a 3-atom Ru cluster on Si(100)-(2×1), with one Cl on each dimer atom, lowest form found, including any reaction with the surface by rev-vdW-DF2 (remark: the same calculation in r2SCAN+rVV10 missed its lab check; an atom lies within the surface; it reacts with the surface, and a lower structure may well be missing) => Eb = [n E_adatom/slab − E_cluster/slab − (n − 1) E_slab]/n 0.91 eV, formation energy per atom relative to the bulk metal 1.38 eV, average energy per atom needed to remove all atoms of the cluster from the surface to vacuum as free atoms 5.78 eV
Ru_2 adsorbed on F-for-N substituted TiN(111) (the next N layer fully replaced by F), lowest energy found, reactions with the surface allowed by DFT (PBEsol) (remark: the same calculation in r2SCAN+rVV10 missed its lab check; it reacts with the surface, and a lower structure may well be missing; an idealized termination) => Eb = [n E_adatom/slab − E_cluster/slab − (n − 1) E_slab]/n 1.11 eV, formation energy per atom relative to the bulk metal 3.23 eV, average energy per atom needed to remove all atoms of the cluster from the surface to vacuum as free atoms 4.54 eV